Computed values

## SrGe2Br6 [C2/m]
DFT (LDA) results
remark: doubtful: it includes the strain energy of another functional's geometry
heat of formation: -1.4 eV per atom

## TaTiPd2 [P4mm]
DFT (r2SCAN) results
heat of formation: -0.5 eV per atom

## Ag2HgGeS2Se2 [Fmm2]
DFT-PBEsol results
heat of formation: -0.2 eV per atom

## GePb5C2 [Pmm2]
DFT-PBEsol results
heat of formation: 0.9 eV per atom

## AlInGaBSbAs3 [Pm]
hybrid DFT (HSE06) results
heat of formation: -0.2 eV per atom

## ZrNi2Ge [P6_3/mmc]
DFT (LDA) results
heat of formation: -0.7 eV per atom

## Hf2Mo2SSe5Te2 [Pm]
DFT (LDA) results
remark: doubtful: it includes the strain energy of another functional's geometry
heat of formation: -0.8 eV per atom

## ZnSnSbP [Cc]
N12 results
heat of formation: -0.1 eV per atom